Simulation summary

Within r²SCAN+rVV10 on rescaled r²SCAN geometries, Br_i migration in titanium monosilicide (Pnma) (host Si pushed off its site and replaced by Br in the relaxed initial state) (remark: not checked against measurements; the lowest interstitial has a host atom off its site, which may take a high barrier to reach; in the undisturbed crystal it would dissolve less, bind to vacancies more strongly and perhaps move faster; the small cell strains the interstitial, raising its energy; the small cell strains the saddle, raising its energy; reaching this path from the most stable site may cost more) is found to have a classical migration barrier in the [010] direction (no zero-point correction) of 1.51 eV and an activation energy for migration parallel to [010] including r2SCAN zero-point energy of 1.51 eV.